DFT results

a P vacancy near the interface of Al2O3 on In-terminated InP(001), 4.9 Å into the InP from interface 2, the lower cation-terminated (001) face of InP against Al2O3, at a site bonded to 4 In
functional: HSE06 hybrid DFT
remark: one site in one model; this method missed its lab check
isotropic In-115 hyperfine coupling of the atom with the most spin (charge state +2): 1142.9 MHz

interstitial In near the interface in model 2 of a-SiO2 on a-InGaZnO4, on the a-SiO2 side, 0.6 Å from interface 1, bonds to O: 6 at charge +3, 6 at charge +1
functional: HSE06 hybrid DFT
remark: one site in one model; this method missed its lab check
isotropic In-115 hyperfine coupling of the atom with the most spin (charge state +2): 11343.2 MHz